DFT results

## bare (110)-oriented tungsten surface, O atom (bonded to C, and to W of the surface) of intact adsorbed CO2, coverage 0.88 per nm²
PBEsol ΔSCF on r²SCAN+rVV10 geometries results
remark: not checked against measurements; at best metastable, as a reacted form is lower
chemical shift of the oxygen 1s binding energy relative to oxygen bonded to carbon in CO2 vapour, corrected by adding the work function of the adsorbate-free surface: -5.63 eV